triclinic Fe₂Mn₃V₄O₁₈ [P1̄] by PBE+U → unit-cell edge length a 4.870 Å, b 7.272 Å, c-axis lattice parameter 8.946 Å